Computed values

HSE06 run on D019 WIr3 in P63/mmc, Na substituting for Ir, 1 in 18 finished: DOS within ~0.4 eV of E_F = 0.420 states/eV per atom
HSE06 run on Tl₂SeBr₆ in No. 87, (1 0 1) surface plane, 17.7 Å film finished: valence band maximum below the vacuum level = 7.1 eV
r2SCAN run on sulphotsumoite (Bi₃Te₂S), magnesium substitutional on bismuth (next to 6 Te), 1 in 18 (remark: doubtful: it includes the strain energy of another functional's geometry) finished: energy of substitution = -1.4 eV
HSE06 run on AlRuLa₂O₆ in No. 148, (11-20) surface plane, 8.3 Å film finished: largest local spin magnetic moment μ_spin = 0.697 μ_B
LDA run on ZrGe₂Si₃N₈ in No. 44, arsenic substitutional on nitrogen (next to 1 Ge and 3 Si), 1 in 16 (remark: doubtful: it includes the strain energy of another functional's geometry) finished: energy of substitution = 4.1 eV
HSE06 run on Zr7C3N4 in Cm finished: DOS within ~0.4 eV of E_F = 0.188 states/eV per atom
optB88-vdW run on rock-salt scandium phosphide in No. 225, neutral phosphorus-site vacancy, 32-atom cell, P-rich (remark: doubtful: it includes the strain energy of another functional's geometry) finished: energy of formation = 3.2 eV
r2SCAN run on AgLa₂F₈ in No. 12, barium substitutional on lanthanum, 1 in 6 finished: energy of substitution = 4.0 eV
rVV10 run on Sn₂TaHf₂Se₁₀ in No. 12 finished: lowest zone-center optical phonon frequency (negative if imaginary) = -115.3 cm⁻¹
BEEF-vdW run on Cd₂Cu₂Ba₂S₅ in No. 12, (1 0 0) surface plane, 6.6 Å film finished: electron affinity χ = 2.9 eV
PET-OMat-S (machine-learned potential) run on Ni₄HfP₂ in No. 136, neutral phosphorus-site vacancy, 28-atom cell, from the pure elements finished: energy of formation = 3.1 eV
HSE06+D3(BJ) run on Pt₂VS₄Te₂ in No. 12, 2D slab, 1 layer (remark: doubtful: the cells may differ in a second way, such as a distortion that only some of them made, so their differences needn't come from the stated change) finished: WF = 5.2 eV
PET-OMAD-S (machine-learned potential) run on HgCu₂SiTe₂S₂ in No. 42 finished: Hill shear modulus = 20.20 GPa, modulus of elasticity (Hill average) = 54.46 GPa, highest Γ-point phonon frequency of the simulation cell = 440.9 cm⁻¹, mixing energy relative to Cu₂HgSiTe₄ and Cu₂HgSiS₄ in the I-42m structure = 42.56 meV atom⁻¹, Voigt-Reuss-Hill Poisson ratio ν_VRH = 0.348, longitudinal sound velocity v_l (polycrystalline) = 3.770 km/s
r2SCAN run on Mg3YCu8 in Cm finished: a-axis length = 8.629 angstrom, b lattice parameter = 4.982 angstrom, lattice parameter c = 8.701 angstrom
LDA run on Au2AgSn4 in R-3m finished: DOS within ~0.2 eV of E_F = 0.417 states/eV per atom
r2SCAN run on VHf₃C₂As₂ in No. 156, neutral arsenic-site vacancy (next to 6 Hf), 32-atom cell, from the pure elements finished: energy of formation = 2.5 eV
PET-OMat-S (machine-learned potential) run on ordered Cd₀.₈Zn₀.₂S in No. 82 finished: K_0 = 56 GPa
PBEsol run on La2Au4Ga3Si in P-4m2, neutral La-on-Ga antisite (4-fold site), 30-atom cell, from the pure elements finished: energy of formation = 1.2 eV
PBEsol run on PdSr₃Ba₂ in No. 71, (1 0 0) surface plane, 4.4 Å film finished: DOS within ~0.2 eV of E_F = 1.534 states/eV per atom
r2SCAN+SOC run on Pd₇La in No. 225, neutral lanthanum-site vacancy, 32-atom cell, Pd-rich (remark: doubtful: it includes the strain energy of another functional's geometry) finished: energy of formation = 1.4 eV
PBEsol run on chromium aluminum carbide (Cr₂AlC) in No. 166, (11-20) surface plane, 8.4 Å film finished: surface energy γ = 2.8 J/m^2
r2SCAN run on AgIrBa₂N in No. 123, neutral iridium-site vacancy, 30-atom cell, from the pure elements finished: energy of formation = 2.7 eV
HSE06 run on CdCaCs₂I₆, slab model of the (10-10) surface, about 7 Å thick, with Cl for the outermost I finished: valence band maximum below the vacuum level = 6.0 eV
HSE06 run on Ti₅MgN₆ in No. 12, (0 1 0) surface plane, 13.4 Å film finished: calculated bandgap energy = 0.0 eV